Simulation summary

Formula & Case & Functional & pre-kick mean Cl-Ti bond length to the surface [angstrom] & Bader charge on the kicked Cl atom before the kick [e] & avg. Bader charge (bonded Ti neighbors, pre-kick) [e] \\
\hline
initially bare TiN(111), ending in Ti, then modified (N replaced by 3 Cl: 3.2 per nm²) & recoil ejection of Cl from the surface, kick along the outward normal to the Cl atom, which has 3 Cl-Ti bonds to the surface and is outermost, 0.93 nm² cell at 0 K & DFT (r2SCAN) & 2.46 & -0.67 & 1.13 \\